First-principles data

cubic boron arsenide [F-43m, No. 216], hydrogen at an interstitial site (H$_{\mathrm{i}}$), spin-polarized, total moment 1 μB at charge state 0 and 0 μB at charge state -1, not the lowest-energy structure but a metastable one at charge state -1 by r²SCAN (remark: such values missed their lab check) => relaxation energy (charge 0, from the geometry of charge -1) 0.14 eV, Huang Rhys factor (charge 0, from the geometry of charge -1) 5.8, effective phonon energy (charge 0, along the 0/-1 configuration coordinate) 24 meV, relaxation energy (charge -1, from the geometry of charge 0) 0.10 eV, Huang Rhys factor (charge -1, from the geometry of charge 0) 5.4, effective phonon energy (charge -1, along the 0/-1 configuration coordinate) 19 meV
clean InP(110), etch step *InF + F2(g) → *InF-F + F (on 1 P), where F is shared with In (F2 splitting its F-F bond; once the site has reacted with 1 F2), 1.47 nm² surface cell by RPBE//r2SCAN+rVV10 (remark: not checked against measurements) => adsorption energy before reaction (negative if bound) -0.02 eV, reaction energy (from the separated reactants to the product) -5.17 eV
clean (001)-oriented monoclinic HfO$_{2}$ surface, C atom (in C2H5O; bonded to 3 H and C) of reacted Si(OEt)4 (split into C6H15O3Si (on Hf and O) and C2H5O (on Hf)), surface concentration Γ = 0.95 nm⁻² by r2SCAN+rVV10 (remark: the surface is metastable, as it has a lower form; other products may be lower) => bond length C-H 1.09 Å, bond length C-C 1.51 Å, height above the adsorbate-free surface's top heavy atom 2.6 Å
hydroxylated rutile SnO2(110), with 4.7 terminal OH and 4.7 bridging OH per nm², reaction O-ZnMe* + H2O → O-Zn(OH)* + CH4 (co-reactant's ligand exchange; following O-H* + ZnMe2 → O-ZnMe* + CH4; the grafted Zn is bonded to one O and one OH of the surface), 1.29 nm² cell by transition-state theory on rev-vdW-DF2//r2SCAN+rVV10 (remark: r2SCAN+rVV10 missed its lab check on barriers; sensitive to the slab's thickness) => log10 of the rate constant of crossing the barrier in s⁻¹ (from the adsorbed state, 300 °C) 3.3, log10 of the rate constant of crossing the barrier in s⁻¹ (from the adsorbed state, 400 °C) 4.6
zinc-blende GaAs [F-43m], W on Ga's site, net spin 2 μB at charge +1 and 1 μB at charge 0 by DD-r2SCAN (remark: the spin is unsure; such barriers missed their lab check, and real ones can be far lower) => classical capture barrier from the configuration-coordinate curves (electron capture at charge +1) 0.33 eV, Marcus capture barrier (electron capture at charge +1) 0.35 eV
bond scission in Si$_{3}$H$_{8}$* giving SiH$_{3}$SiH$_{2}$SiH$_{2}$* + H* on Si-terminated tetragonal WSi$_{2}$(112) after adsorption of an additional 9.6 Si atoms nm⁻², surface cell area 1.24 nm² by rev-vdW-DF2 (remark: this method missed its lab check on clean surfaces' barriers) => activation barrier from the adsorbed reactant 0.39 eV, energy of the transition state relative to the gas-phase reactant -0.40 eV, energy of the transition state less that on the clean surface, both relative to the gas -0.12 eV
pristine Ru(0001), band of the rock of CH3 bonded to N (the 2nd highest in wavenumber of 3 such; one mode per cell) at the reacting site before the step NMe2* + H* → HNMe2 (earlier: HNMe2 dissociates at a bond to H), cell area 1.0 nm² by r2SCAN+rVV10 (remark: not checked against measurements) => infrared intensity (per cell, field normal to the surface) 0.0 km/mol
aqueous cleavage of the Si-N bond of Si(SiH3)2(NH2)-NHSiH3 (a cluster model of silicon-rich nitride) by HF with H3O⁺, 3 additional explicit water molecules, 1 M preassociated etchant, associative pathway by ωB97M-V/C-PCM//B3LYP-D4 (remark: this method missed its lab check; the change with temperature is unreliable; probably overstates the barrier, as another protonated group would leave first; rough, as its top isn't a saddle; ωB97M-V's Si-N barriers are far below those from measured etch rates) => log10 of the Eyring rate per bond in s⁻¹ (80 °C, 1 mol/L of preassociated etchant) 10.1
amorphous Ga-Zn oxide (Ga:Zn = 1:2), O atom (bonded to 1 Ga and 3 Zn; 3.72 Å from the defect) at an O vacancy (charge +2; the missing O was bonded to 1 Ga and 2 Zn; nearest metals Zn at 1.8 Å, Ga at 1.9 Å, Zn at 2.2 Å, Ga at 3.1 Å and Zn at 3.4 Å) by r²SCAN (remark: such values missed their lab check; a learned potential made the glass; includes a lasting rearrangement of the glass) => quadrupole coupling C_Q of ¹⁷O 2.64 MHz, field-gradient asymmetry η 0.89
freestanding (101)-oriented ZrO$_{2}$ thin film 12 cation layers thick, cut from the ferroelectric orthorhombic Pca2_1 phase, P ∥ c, OH⁻(ads) on the P+ face and H⁺(ads) on the P− face, 1 of each per 37 Å² cell by r2SCAN on r2SCAN+rVV10 geometries (remark: not checked against measurements; rough, as the bare film leaves this phase) => energy change from the bare film (per pair of charges put on the faces, taking up H2O, negative if favorable) -2.214 eV
W [Im-3m], dissolved Sc by optB86b-vdW on r2SCAN geometries (remark: the same calculation in r2SCAN missed its lab check on differences between solutes) => equilibrium activation energy of diffusion by vacancies, from its most stable site 4.99 eV
pre-abstraction complex for Nb(CH$_{3}$O)$_{5}$ + CH$_{3}$ → Nb(CH$_{3}$O)$_{4}$(HCHO) + CH$_{4}$ (gas phase), calculated as a doublet by ωB97X-D3(BJ) => entropy at 298 K and 1 bar relative to the separated reactants -112.6 J/(mol K), total Hirshfeld charge on the first reactant's atoms -0.02 e, net spin population on the first reactant's atoms 0.04